DFT results

formula & space group & system & theory & remark & result \\
\hline
zinc-blende GaP & F-43m & Sn on P's site, net spin 2 μB at charge +1 and 1 μB at charge 0 & HISS & the spin is unsure; such barriers missed their lab check, and real ones can be far lower & Marcus capture barrier (hole capture at charge 0) 0.00 eV \\
Nb & Im-3m & in tension along [111], other stresses relaxed & r2SCAN & - & volume change (at 25% tensile strain) 8.5 %; volume change (at 27.5% tensile strain) 9.7 % \\